With PET-OMat-S (machine-learned potential), we obtain for RbSrMgIn (space group F-43m) (remark: without LO-TO splitting) an ω_max(Γ) of 123 cm⁻¹.
Calculations on PtNaO₆I (space group P312, no. 149) with MACE-MPA-0 (machine-learned potential) (remark: without LO-TO splitting) yield an ω_max(Γ) of 587 cm⁻¹.